[PET-OMat-S (machine-learned potential)] orthorhombic Zr2MoRu3Si3 in Amm2: formation energy per atom = -0.7 eV per atom
[LDA] monoclinic NiAgCu4 in Cm (remark: doubtful: it includes the strain energy of another functional's geometry): formation energy per atom = 0.1 eV per atom
[PET-OMat-S+D3(BJ) (machine-learned potential)] orthorhombic Sc6InAlN8 in Pmmm: formation energy per atom = -1.7 eV per atom
[r2SCAN] Ca2SSe in P-6m2: formation energy per atom = -2.2 eV per atom
[AM05] cubic MnNiGaSn in F-43m: formation energy per atom = 0.2 eV per atom
[PBEsol] zinc-blende indium nitride: formation energy per atom = 0.0 eV per atom; vs measured: InN (P63mc): formation enthalpy -4.2 kcal/mol (298 K)
[r2SCAN] GeSb2Se2Te2, sheet (remark: doubtful: it includes the strain energy of another functional's geometry): formation energy per atom = -0.1 eV per atom
[PBEsol] monoclinic Ti2HfCN2 in C2/c: formation energy per atom = -1.6 eV per atom
[LDA] trigonal Ga5YN6 in P3m1 (remark: doubtful: it includes the strain energy of another functional's geometry): formation energy per atom = -0.8 eV per atom
[LDA] tetragonal GeGaInTe4 in I-4m2: formation energy per atom = -0.1 eV per atom
[MS2] orthorhombic BaPbZr2O6 in Pmm2 (remark: doubtful: it includes the strain energy of another functional's geometry): formation energy per atom = -3.1 eV per atom
[PBEsol] MnAl3N in P4/mmm (remark: doubtful): formation energy per atom = -0.1 eV per atom
[rSCAN] orthorhombic SrLaAuSi3 in Amm2 (remark: doubtful: it includes the strain energy of another functional's geometry): formation energy per atom = -0.7 eV per atom
[PBE] tetragonal LaFe9Ge4 in I4/mcm: formation energy per atom = -0.2 eV per atom
[LDA] tetragonal PbCaHf2O6 in P4/mmm: formation energy per atom = -3.1 eV per atom
[PET-OMat-S (machine-learned potential)] orthorhombic Co3Pd3In2Sn2 in Pmm2: formation energy per atom = -0.1 eV per atom
[SevenNet-l3i5 (machine-learned potential)] simple cubic barium bismuthate: formation energy per atom = -1.8 eV per atom
[PBEsol] hexagonal Lu2GaScO6 in P-6m2 (remark: doubtful: it includes the strain energy of another functional's geometry): formation energy per atom = -3.3 eV per atom
[LDA] trigonal Ta2NbMoSe8 in P3m1 (remark: doubtful: it includes the strain energy of another functional's geometry): formation energy per atom = -0.8 eV per atom
[PW91] tetragonal RbAlF4 (rubidium tetrafluoroaluminate) in P4/mmm (remark: doubtful: it includes the strain energy of another functional's geometry): formation energy per atom = -3.4 eV per atom
[MACE-MPA-0 (machine-learned potential)] LuPtSn2 in P4/mmm: formation energy per atom = -0.6 eV per atom
[PBE] tetragonal HfSnO4 in P-4m2 (remark: doubtful: it includes the strain energy of another functional's geometry): formation energy per atom = -2.4 eV per atom
[PBEsol] trigonal CdMg3S4 in P3m1: formation energy per atom = -1.2 eV per atom
[LDA] rhombohedral MgZn4O5 in R3m (remark: doubtful: it includes the strain energy of another functional's geometry): formation energy per atom = -1.9 eV per atom